| compound | system | functional | remark | reaction energy (from the separated reactants to the separated products) [eV] |
|---|---|---|---|---|
| bare W(110) surface | reaction C5H13O2Si* + H2O → C5H14O2Si + OH* at a full inhibitor layer of trimethoxy(propyl)silane (bound by Si(nPr)(OMe)3 → SiC5H13O2* + CH2O* + ½ H2; 2.0 per nm²), 1.48 nm² cell | rev-vdW-DF2//r²SCAN+rVV10 | r2SCAN+rVV10 missed its lab check on layers' densities and losses; the reference surface relaxed to a lower form | 0.72 |